Q: What does r²SCAN give for P substituting for Ni at the coincidence interface of NiAl(110) with Ta-terminated WC-type TaN(0001) (one solute atom per 1.51 nm², matched at 13:20 surface cells, rotated by 16.1°, TaN strained by 1.5% and -0.6%) (remark: not checked against measurements; an idealized interface, with no sites tried inside the TaN; the host has moments that may be an artifact; the conductor would break within itself first)?
A: The E_seg,FS (substitutional site in bulk NiAl, solute on the NiAl fracture surface, negative if favourable) is -1.96 eV.